Calculated properties

crystal, theory, remark, result
amorphous Sb5S73Te22, r²SCAN+rVV10, a learned potential made the glass; this method failed its lab check; its conductivities tend to be low, Allen-Feldman thermal conductivity at 100 K 0.133 W/m·K; Allen-Feldman thermal conductivity at 150 K 0.140 W/m·K; Allen-Feldman thermal conductivity at 200 K 0.144 W/m·K; Allen-Feldman thermal conductivity at 250 K 0.145 W/m·K; Allen-Feldman thermal conductivity at 400 K 0.147 W/m·K; Allen-Feldman thermal conductivity at 500 K 0.148 W/m·K
amorphous Ni52Hf35Al13, DFT (r2SCAN), a learned potential made the glass; some cells are partly ordered, isochoric specific heat capacity from harmonic phonons at 100 K 0.164 J/(g K); isochoric specific heat capacity from harmonic phonons at 150 K 0.205 J/(g K); isochoric specific heat capacity from harmonic phonons at 200 K 0.225 J/(g K); isochoric specific heat capacity from harmonic phonons at 250 K 0.236 J/(g K); isochoric specific heat capacity from harmonic phonons at 300 K 0.243 J/(g K); isochoric specific heat capacity from harmonic phonons at 400 K 0.250 J/(g K)